Computed values

With DFT (r2SCAN), we obtain for Se_As substitutional defect at a 30° Shockley partial with Ga core in gallium arsenide (GaAs) in F-43m (Burgers vector 1/6⟨112⟩, line along ⟨110⟩, glide plane (111), core structure: glide set, with its core atoms paired along the line, one defect per 16.0 Å of line) a Se nearest-neighbour distance at the dislocation core (q = +1) of 2.51 Å, a Löwdin atomic charge of Se at the dislocation core (defect charge state +1) of 0.02 e, a separation between the most favourable binding site and the centre of the dislocation core in charge state +1 of 3.1 Å and an excess Voronoi cell volume in the defect-free core at its preferred segregation site (charge state +1) of -0.4 %.